Task: estimate the PET-MAD-S 1.6 (machine-learned potential) result for rhombohedral Ga$_3$AlBP$_5$ (R3m, rhombohedral).
Answer: mean atomic volume 18.5 A^3/atom